Within r2SCAN on HSE06 geometries, the point defect Cr_Al in AlN (charge +1, spin 1, about C3v symmetry, nucleus: Al with 4 N at 1.88 to 1.93 Å, 3.13 Å from the atom with the most spin, mean of 6 alike) is found to have an aluminum-27 nuclear quadrupole coupling eQV_zz/h of 3.95 MHz and a ∫(ρ↑ − ρ↓) dV over the atom's Voronoi cell of 0.006 electrons. Within PBEsol on HSE06 geometries, C_O–Cu_i in α-Al2O3 (charge +1, spin 1, about C1 symmetry, nucleus: Al with 5 O at 1.84 to 2.04 Å and 1 C at 2.02 Å, 2.02 Å from the atom with the most spin) is found to have an aluminum-27 nuclear quadrupole coupling eQV_zz/h of -8.72 MHz and a ∫(ρ↑ − ρ↓) dV over the atom's Voronoi cell of 0.031 electrons.